Calculated properties

Within r2SCAN, ZrNb2Fe9 [R-3m] is found to have a net magnetization of 1.55 μB per atom.

Eu2AgSi3 [Fddd] was studied in r2SCAN, where its net magnetization equals 2.34 μB per atom.

Within r2SCAN, SrScSn [Pnma] is found to have a net magnetization of 0.33 μB per atom.

C10H16Cu3N10Zn [P-1] was studied in r2SCAN+rVV10, where its net magnetization equals 0.03 μB per atom.

Na5PuO6 [C2/m] was studied in r2SCAN, where its net magnetization equals 0.08 μB per atom.

Fr2UBr6 [Fm-3m] was studied in r2SCAN+U, where its net magnetization equals 0.22 μB per atom.

NiPtF6 [P-31c] was studied in r2SCAN+U, where its net magnetization equals 0.25 μB per atom. Experimentally, NiPtF6 (LiSbF6 type, R-3) has a saturation moment per atom of 0.136 μB (4.2 K, magnetization vs 1/H).

Cs3Cu2HgF9 [P-3m1] was studied in r2SCAN, where its net magnetization equals 0.13 μB per atom.

Within r2SCAN, Sc9InAl2 [P4/mmm] is found to have a net magnetization of 0.45 μB per atom.

Within r2SCAN, Cu6TiVSe8 [P-4m2] is found to have a net magnetization of 0.00 μB per atom.

Within r2SCAN, HfTiZn17 [R3m] is found to have a net magnetization of 0.00 μB per atom.

MgCrN2 [Pna21] was studied in r2SCAN, where its net magnetization equals 0.50 μB per atom.